DFT results

| Formula | Symmetry | Theory | Remark | net spin moment [μB/atom] |
|---|---|---|---|---|
| In₄W₈O₂₇ | Cmm2 | B3LYP | - | 0.00 |
| LiAg₂VO₄ | P4₂/mcm | r²SCAN | - | 0.00 |
| Ni₃NbO₆ | Pna2₁ | r2SCAN+U | the magnetic order is undecided | 0.10 |
| CaP | P63/mmc | r²SCAN | - | 0.00 |
| LaMgNiN₂ | Pmmn | r²SCAN | the magnetic order is undecided | 0.20 |
| CaFeIn₃O₄ | C2/m | r²SCAN | the magnetic order is undecided | 0.29 |
| WMn₃ | Cmcm | r²SCAN | - | 0.41 |
| NbWO5 | P2/m | r2SCAN+U | - | 0.00 |
| AlTi₂O₄ | Fd3̄m | r2SCAN+U | - | 0.00 |
| IrTeF₇ | C2/m | r2SCAN+rVV10 | - | 0.00 |
| HfBe₂B₁₀ | Cmce | r²SCAN | - | 0.00 |
| TaMn₃Pd₁₂ | P4/mmm | r²SCAN | the magnetic order is undecided | 0.89 |
| Ru₂AgGe | Fm3̄m | r²SCAN | - | 0.32 |
| FeInO₂F₂ | I4₁md | r²SCAN | - | 0.00 |
| Nb6C | P4/mmm | r²SCAN | - | 0.00 |
| VSi₃C₄ | P4̄3m | r²SCAN | - | 0.12 |
| YNb₂Al₄ | I4/mmm | r²SCAN | - | 0.00 |
| Ni₂MnGeO₆ | P6₃/mcm | r2SCAN+U | - | 0.00 |
| CuTi₂SbO₆ | Cm | r2SCAN+rVV10 | - | 0.00 |
| V₃PdAu₂ | Pmmn | r²SCAN | the magnetic order is undecided | 0.00 |
| Cd₂BeTe₃ | Cmc2₁ | r2SCAN+rVV10 | - | 0.00 |
| Mn₂Sc₂S₅ | R3m | r2SCAN+rVV10 | - | 0.00 |
| MnFe₆In₄TiO₁₈ | P2₁2₁2 | r2SCAN+U | - | 0.00 |
| CrV₂O₆ | P2₁ | r2SCAN+U | the magnetic order is undecided | 0.44 |